* Hf3CAs [Cmcm, #63]: r²SCAN electrons per atom (filled shells, Hf 5d) 3.0, band centre from the Fermi level (filled shells, Hf 5d) -2.72 eV, electrons per atom (filled shells, C 2p) 3.3, band centre from the Fermi level (filled shells, C 2p) -3.57 eV, electrons per atom (filled shells, As 4s) 1.4, band centre from the Fermi level (filled shells, As 4s) -12.14 eV
* Pd4Te [Fdd2, #43]: r²SCAN volume 16.6 Å³ per atom
* Cs2GeI2Br4 [I4/mmm]: r2SCAN+rVV10 shifted to the HSE06 gap refractive index at long wavelengths 2.10, electronic permittivity 4.42, refractive index at 589 nm 2.16, birefringence at long wavelengths 0.118, birefringence at 589 nm 0.119, onset of direct absorption at 1 per μm 1.45 eV
* C3H7BaN3O3S3 [P21/c, #14]: r2SCAN+rVV10 nearest neighbours (O–H) 0.98 Å, nearest neighbours (N–H) 1.03 Å, nearest neighbours (C–N) 1.32 Å, nearest neighbours (C–S) 1.70 Å, nearest neighbours (Ba–O) 2.78 Å